[DFT (PBE)] Hf₂CN in R3̄m, no. 166, neutral N(C) center, 28-site supercell, all Δμ = 0 relative to the elemental phases: E_f = -1.4 eV